First-principles data

r2SCAN meta-GGA predicts that PtPd5Mn4 (C2/m) has a K0 of 155 GPa. r2SCAN meta-GGA gives Ti3La4O12 (R-3) a K0 of 165 GPa. r2SCAN+rVV10 gives NdKTe4 (P4/nbm) a K0 of 30 GPa. r2SCAN+rVV10 predicts that Ag2SiTe3 (Cmc21) has a K0 of 48 GPa. r2SCAN meta-GGA predicts that NbHf2B2 (P4/mbm) has a K0 of 190 GPa. r2SCAN meta-GGA gives Rh3Ca2P3 (Pmmn) a K0 of 135 GPa. r2SCAN meta-GGA gives Rh2IrGa8 (C2/m) a K0 of 130 GPa. r2SCAN meta-GGA predicts that W4Ta3La7O30 (P-1) has a K0 of 127 GPa.